HNEtMe adsorbed on α-cristobalite SiO2(101) with 4.9 single silanols per nm² (coverage 0.61 per nm², intact) was studied in HSE06-D3//r2SCAN+rVV10 (remark: the same calculation in r2SCAN+rVV10 missed its lab check; at best metastable, as a reacted form is lower in r2SCAN+rVV10), where its adsorption energy (negative if bound) equals -0.96 eV.

SiMe4 adsorbed on Si(100)-(2×1), with one OH and one H on each dimer, and every OH on the same side of the row (coverage 0.85 per nm², intact) was studied in RPBE-D3//r2SCAN+rVV10 (remark: not checked against measurements), where its adsorption energy (negative if bound) equals -0.40 eV.

BuOH adsorbed on diamond(100)-(2×1), with one H on each dimer atom (coverage 0.99 per nm², intact) was studied in rev-vdW-DF2//r2SCAN+rVV10 (remark: not checked against measurements), where its adsorption energy (negative if bound) equals -0.35 eV.

CuCl on the Al-terminated CuAl2(001) slab (θ phase, initial Cl adatom density 5.5 per nm²) (1.46 nm² cell) was studied in optB88-vdW//rev-vdW-DF2 (remark: the same calculation in rev-vdW-DF2 missed its lab check on clean surfaces; the layer rearranges into a higher form than its reference, and a lower one may exist), where its adsorption energy (negative if bound) equals -2.71 eV.

Si2H6 precursor or reactant on an unpassivated monoclinic ZrO2(-111) surface (coverage 0.75 per nm², intact) was studied in HSE06-D3//r2SCAN+rVV10 (remark: not checked against measurements; at best metastable, as a reacted form is lower in r2SCAN+rVV10), where its adsorption energy (negative if bound) equals -1.28 eV.

Within HSE06-D3//r2SCAN+rVV10, aniline adsorbed on Ge(100)-(2×1), with one H on each dimer atom (coverage 0.78 per nm², intact) (remark: not checked against measurements) is found to have an adsorption energy (negative if bound) of -0.50 eV.

Within optB88-vdW//rev-vdW-DF2, SiH3Cl adsorbed on Si-terminated C54-TiSi2(111) precovered with 8.8 Si per nm² (1.36 nm² cell) (remark: the same calculation in rev-vdW-DF2 missed its lab check on clean surfaces) is found to have an adsorption energy (negative if bound) of -0.39 eV.

Within RPBE-D3//r2SCAN+rVV10, octafluorocyclobutane adsorbed on β-Si3N4(0001) with 6.0 NH2 and 6.0 NH per nm² (coverage 0.67 per nm², intact) (remark: not checked against measurements) is found to have an adsorption energy (negative if bound) of -0.12 eV.

Within HSE06-D3//r2SCAN+rVV10, octamethylcyclotetrasiloxane adsorbed on hydroxylated α-Al2O3(0001), with 15.3 bridging OH per nm² (coverage 0.73 per nm², intact) (remark: not checked against measurements) is found to have an adsorption energy (negative if bound) of -1.27 eV.

Within RPBE//rev-vdW-DF2, NH3(ads) on NH-precovered Rh(111) with a NH areal density of 7.9 × 10^14 cm⁻² (1.01 nm² cell) (remark: the same calculation in rev-vdW-DF2 missed its lab check on clean surfaces) is found to have an adsorption energy (negative if bound) of -0.03 eV.

Within r2SCAN+rVV10, Pt(MeCp)Me3 adsorbed on AlN(0001), with NH2 on three in four of the top Al atoms and NH3 on the rest (coverage 1.00 per nm², intact) (remark: not checked against measurements; the slab has an unscreened polarization field) is found to have an adsorption energy (negative if bound) of -0.62 eV.

adsorbed SiH2Cl2 on Si-terminated NiSi2(111) was studied in r2SCAN+rVV10//rev-vdW-DF2 (remark: the same calculation in rev-vdW-DF2 missed its lab check), where its adsorption energy (negative if bound) equals -0.37 eV and its formation energy (against HCl(g), SiH4(g) and H2(g)) equals -2.03 eV.

Within RPBE-D3//r2SCAN+rVV10, H2O* on rutile GeO2(110) fluorinated with 5.6 on-top and 5.6 bridging F per nm² (coverage 0.93 per nm², intact) (remark: not checked against measurements; depends on the slab's thickness) is found to have an adsorption energy (negative if bound) of -0.25 eV.

Within vdW-DF2, HfCp2Me2 adsorbed on Ru(0001), with a quarter layer of O in hcp hollows (2×2) (coverage 0.99 per nm², intact) (remark: not checked against measurements; at best metastable, as a reacted form is lower in r2SCAN+rVV10) is found to have an adsorption energy (negative if bound) of -0.93 eV.

Al(CH3)3 adsorbed on the bare RuAl(110) surface (coverage 1.00 per nm², intact) was studied in vdW-DF2 (remark: the same calculation in r2SCAN+rVV10 missed its lab check; counts from the monomer, though the vapour can be largely dimers), where its adsorption energy (negative if bound) equals -0.81 eV.

Within rev-vdW-DF2//r2SCAN+rVV10, dicobalt hexacarbonyl tert-butylacetylene adsorbed on a free monolayer of MoS2 (coverage 0.72 per nm², intact) (remark: not checked against measurements) is found to have an adsorption energy (negative if bound) of -0.72 eV.

MeNH2 adsorbed on hydroxylated anatase TiO2(001), with 4.7 terminal OH per nm² (coverage 0.78 per nm², intact) was studied in RPBE-D3//r2SCAN+rVV10 (remark: not checked against measurements; the real surface's reconstruction is left out; at best metastable, as a reacted form is lower in r2SCAN+rVV10), where its adsorption energy (negative if bound) equals -0.94 eV.

cyclo[C(CH3)CH2CH2CH2CH] adsorbed on Ir(211) was studied in optB88-vdW//rev-vdW-DF2 (remark: the same calculation in rev-vdW-DF2 missed its lab check), where its adsorption energy (negative if bound) equals -2.19 eV and its formation energy (against CH4(g) and H2(g)) equals 3.06 eV.

HCHO on unpassivated CoSi2(111), Si-Co-Si trilayer-terminated (coverage 0.91 per nm², intact) was studied in vdW-DF2 (remark: not checked against measurements), where its adsorption energy (negative if bound) equals -0.80 eV.

Within r2SCAN+rVV10, C2H4 on O-precovered Mo(110) (half monolayer, threefold hollows, 2×1 periodicity) (coverage 0.89 per nm², intact) (remark: not checked against measurements; a bond of the surface opens) is found to have an adsorption energy (negative if bound) of -1.38 eV.

Within RPBE-D3//r2SCAN+rVV10, SiMe3(NMe2) adsorbed on bare monoclinic WO3(001) (coverage 0.92 per nm², intact) (remark: not checked against measurements) is found to have an adsorption energy (negative if bound) of -0.94 eV.

adsorbed SiBr2Cl2 on Si-terminated Mo5Si3(110) was studied in RPBE//rev-vdW-DF2 (remark: the same calculation in rev-vdW-DF2 missed its lab check), where its adsorption energy (negative if bound) equals 0.26 eV and its formation energy (against HCl(g), SiH4(g), HBr(g) and H2(g)) equals -2.42 eV.

H2S on the clean W-terminated WC(0001) surface (coverage 1.14 per nm², intact) was studied in RPBE (remark: the same calculation in r2SCAN+rVV10 missed its lab check; at best metastable, as a reacted form is lower in r2SCAN+rVV10), where its adsorption energy (negative if bound) equals -0.56 eV.

Within rev-vdW-DF2, CH3I adsorbed on Mo/N-terminated β-Mo2N(001) (remark: this method missed its lab check) is found to have an adsorption energy (negative if bound) of -1.15 eV and a formation energy (against CH4(g), HI(g) and H2(g)) of -0.49 eV.

Within ωB97M-V//r2SCAN+rVV10, iPrOH adsorbed on amorphous Si2N2O with 1.7 NH2, 3.4 OH and 3.4 NH per nm² (coverage 0.85 per nm², intact) (remark: not checked against measurements; one small patch, and a learned potential made the glass; the surface is metastable, as it has a lower form) is found to have an adsorption energy (negative if bound) of -0.94 eV.

Mo((CH3)3CN)2(N(CH3)2)2 adsorbed on Si-terminated tetragonal MoSi2(112) was studied in RPBE//rev-vdW-DF2 (remark: the same calculation in rev-vdW-DF2 missed its lab check), where its adsorption energy (negative if bound) equals -0.06 eV and its formation energy (against Mo(s), CH4(g), NH3(g) and H2(g)) equals 12.93 eV.

Within ωB97M-V//r2SCAN+rVV10, adsorbed CF3 on a fluorinated monoclinic HfO2 (-111) surface carrying 18.3 F atoms per nm² (coverage 0.76 per nm², intact) (remark: not checked against measurements; the surface is metastable, as it has a lower form) is found to have an adsorption energy (negative if bound) of -0.29 eV.

SiMe2Cl2 adsorbed on bare TiN(100) (coverage 0.86 per nm², intact) was studied in r2SCAN+rVV10 (remark: this method missed its lab check; partly dissociated, with a bond stretched by over 18%; at best metastable, as a reacted form is lower in r2SCAN+rVV10), where its adsorption energy (negative if bound) equals -1.60 eV.

B2H6 adsorbed on bare NiAl(110) (coverage 1.08 per nm², intact) was studied in vdW-DF2 (remark: the same calculation in r2SCAN+rVV10 missed its lab check; partly dissociated, with a bond stretched by over 18%; at best metastable, as a reacted form is lower in r2SCAN+rVV10), where its adsorption energy (negative if bound) equals -0.21 eV.

XeF2 on a Si0.5Ge0.5(100) slab with Si-bound OH and Ge-bound H on each dimer, on alternating sides of the row (coverage 0.82 per nm², intact) was studied in ωB97M-V//r2SCAN+rVV10 (remark: not checked against measurements; one random arrangement of the alloy; at best metastable, as a reacted form is lower in r2SCAN+rVV10), where its adsorption energy (negative if bound) equals -0.45 eV.

Within HSE06-D3//r2SCAN+rVV10, Ta(NtBu)(NEt2)3 adsorbed on bare Cu2O(111) (coverage 0.81 per nm², intact) (remark: not checked against measurements; the surface is metastable, as it has a lower form) is found to have an adsorption energy (negative if bound) of -3.23 eV.

Within HSE06-D3//r2SCAN+rVV10, ZnCl2 adsorbate on a clean amorphous InGaZnO4 substrate (coverage 0.86 per nm², intact) (remark: not checked against measurements; one small patch, and a learned potential made the glass) is found to have an adsorption energy (negative if bound) of -2.92 eV.